When the gas-phase reaction Al(CH3CH(CH2)CH3)2(CH3) → Al(CH3CH(CH2)CH3)(CH3)2 + CH3CHCH2 is calculated with optB88-vdW//PBE0-D3(BJ) (remark: the same calculation in ωB97M-V missed its lab check on main-group barriers), the ΔH‡ at 298 K for one step is 126.7 kJ mol⁻¹.
We ran CCSD(T)//PBE0-D3(BJ) on the gas-phase reaction ZnMe(NHEt) → ZnHMe + HN=CHMe (remark: not checked against measurements) and found that its enthalpy of activation, ΔH‡, at T = 298 K for one step is 165.9 kJ mol⁻¹.
When the gas-phase oxidative addition Ir(C2H4)Cp + H2O → IrH(C2H4)Cp(OH) is calculated with PBE0-D3(BJ)//ωB97X-D3(BJ) (remark: the same calculation in ωB97M-V missed its lab check on activation energies), the H(TS) − H(separated reactants) at 298 K on the singlet (S = 0) surface is 2.2 kJ mol⁻¹.
When the gas-phase reaction Ru(dmbd)(CO)2 + SiH3NHSiH3 → RuH(N(SiH3)2)(dmbd)(CO)2 (second reactant: a molecular model of an imide bridge; surface modeled: silicon nitride; dmbd: 2,3-dimethylbutadiene) is calculated with ωB97M-V//ωB97X-D3(BJ) (remark: not checked against measurements), the H(TS) − H(separated reactants) at 298 K on the singlet (S = 0) surface is 48.5 kJ mol⁻¹.